DFT results

With PET-OMat-S (machine-learned potential), we obtain for Sb₄MnSe₈ (R3̄m) a formation enthalpy of -0.2 eV per atom.